Calculated properties

Ga5N4As (R3m) / PET-OMat-S (machine-learned potential) / volume 13.6 Å³/atom
ZrTi3O8 (P-4m2), biaxial ε∥ = -3.6%, (110) plane / r²SCAN / volume 11.8 Å³/atom
Sc2Ba2CuO6 (I4/mmm) / GGA-PBE / volume 15.1 Å³/atom
Ag2HfMoF12 (Cmmm), +1% axial strain in the [010] direction / rev-vdW-DF2 / volume 15.8 Å³/atom